1. an O vacancy holding one H in amorphous InGaZnO4, charge +1, with H bonded to Zn at 1.57 Å, In at 2.25 Å, and 2.48 Å from the nearest O: r2SCAN (remark: a learned potential made the glass; this method's wavenumbers just missed their lab check) highest harmonic wavenumber of H 1749 cm-1, Bader charge of H -0.40 e
2. H at an O vacancy site in amorphous Ga Zn oxide with Ga and Zn in the atomic ratio 1:5, q = -1, H bound to 3 Zn at 1.77/1.95/2.05 Å, closest H···O contact 2.55 Å: r2SCAN (remark: a learned potential made the glass; this method's wavenumbers just missed their lab check) highest harmonic wavenumber of H 1163 cm-1, Bader charge of H -0.47 e
3. V_OH defect (one H inside an O vacancy) in a-In-Ga-Zn-O with In:Ga:Zn = 1:3:2, q = -1, d(H–Ga) = 1.58 Å, d_min(H···O) = 2.57 Å: r2SCAN (remark: a learned potential made the glass; this method's wavenumbers just missed their lab check) highest harmonic wavenumber of H 1802 cm-1, Bader charge of H -0.45 e
4. interstitial H in amorphous In-Ga-Zn-O with an In:Ga:Zn atomic ratio of 4:2:3, -1 charge state, H–Zn and H–In bond lengths 1.76 and 1.87 Å, shortest H···O distance 2.61 Å: r2SCAN (remark: a learned potential made the glass; this method's wavenumbers just missed their lab check) highest harmonic wavenumber of H 1560 cm-1, Bader charge of H -0.45 e
5. an O vacancy holding one H in amorphous In-Ga-Zn oxide (In:Ga:Zn = 3:1:2), charge +1, with H bonded to Ga at 1.71 Å, In at 1.97 Å, and 2.44 Å from the nearest O: r2SCAN (remark: a learned potential made the glass; this method's wavenumbers just missed their lab check) highest harmonic wavenumber of H 1386 cm-1, Bader charge of H -0.47 e
6. interstitial H in non-crystalline In-Zn oxide of metal ratio In:Zn = 1:1, defect charge -1, H bridging two In at 1.82 and 2.04 Å, H to nearest O 2.37 Å: r2SCAN (remark: a learned potential made the glass; this method's wavenumbers just missed their lab check) highest harmonic wavenumber of H 1528 cm-1, Bader charge of H -0.44 e
7. interstitial H in amorphous In-Ga-Zn-O with an In:Ga:Zn atomic ratio of 3:2:1, defect charge -1, H bridging two In at 1.87 and 2.00 Å, H to nearest O 2.47 Å: r2SCAN (remark: a learned potential made the glass; this method's wavenumbers just missed their lab check) highest harmonic wavenumber of H 1394 cm-1, Bader charge of H -0.45 e
8. H at an O vacancy site in amorphous Ga Zn oxide with Ga and Zn in the atomic ratio 1:1, -1 charge state, H–Zn and H–Ga bond lengths 1.57 and 1.84 Å, shortest H···O distance 2.32 Å: r2SCAN (remark: a learned potential made the glass; this method's wavenumbers just missed their lab check) highest harmonic wavenumber of H 1776 cm-1, Bader charge of H -0.43 e
9. interstitial H in amorphous In-Ga-Zn-O with an In:Ga:Zn atomic ratio of 2:1:3, -1 charge state, H–Zn and H–In bond lengths 1.75 and 1.88 Å, shortest H···O distance 2.90 Å: r2SCAN (remark: a learned potential made the glass; this method's wavenumbers just missed their lab check) highest harmonic wavenumber of H 1417 cm-1, Bader charge of H -0.43 e
10. H at an O vacancy site in amorphous In Zn oxide with In and Zn in the atomic ratio 1:5, +1 charge state, H–Zn and H–In bond lengths 1.70 and 1.98 Å, shortest H···O distance 2.54 Å: r2SCAN (remark: a learned potential made the glass; this method's wavenumbers just missed their lab check) highest harmonic wavenumber of H 1481 cm-1, Bader charge of H -0.46 e
11. interstitial H in amorphous In-Ga-Zn-O with an In:Ga:Zn atomic ratio of 5:1:3, defect charge -1, H bridging two In at 1.80 and 1.93 Å, H to nearest O 2.55 Å: r2SCAN (remark: a learned potential made the glass; this method's wavenumbers just missed their lab check) highest harmonic wavenumber of H 1683 cm-1, Bader charge of H -0.44 e
12. V_OH defect (one H inside an O vacancy) in a-In-Ga-Zn-O with In:Ga:Zn = 1:1:2, defect charge -1, H bridging two Zn at 1.66 and 1.78 Å, H to nearest O 2.54 Å: r2SCAN (remark: a learned potential made the glass; this method's wavenumbers just missed their lab check) highest harmonic wavenumber of H 1413 cm-1, Bader charge of H -0.44 e
13. interstitial H in amorphous Ga-Zn oxide (Ga:Zn = 1:2), charge -1, with H bonded to Ga at 1.72 Å, Zn at 1.73 Å, and 2.50 Å from the nearest O: r2SCAN (remark: a learned potential made the glass; this method's wavenumbers just missed their lab check) highest harmonic wavenumber of H 1517 cm-1, Bader charge of H -0.47 e
14. V_OH defect (one H inside an O vacancy) in a-In-Ga-Zn-O with In:Ga:Zn = 4:1:1, defect charge +1, H bridging two In at 1.79 and 2.39 Å, H to nearest O 2.62 Å: r2SCAN (remark: a learned potential made the glass; this method's wavenumbers just missed their lab check) highest harmonic wavenumber of H 1565 cm-1, Bader charge of H -0.44 e
15. V_OH defect (one H inside an O vacancy) in a-In-Ga-Zn-O with In:Ga:Zn = 1:3:6, +1 charge state, H–Ga and H–Zn bond lengths 1.70 and 1.72 Å, shortest H···O distance 2.73 Å: r2SCAN (remark: a learned potential made the glass; this method's wavenumbers just missed their lab check) highest harmonic wavenumber of H 1623 cm-1, Bader charge of H -0.45 e
16. H at an O vacancy site in amorphous Ga Zn oxide with Ga and Zn in the atomic ratio 2:1, -1 charge state, H–Ga and H–Zn bond lengths 1.54 and 1.98 Å, shortest H···O distance 2.37 Å: r2SCAN (remark: a learned potential made the glass; this method's wavenumbers just missed their lab check) highest harmonic wavenumber of H 1995 cm-1, Bader charge of H -0.38 e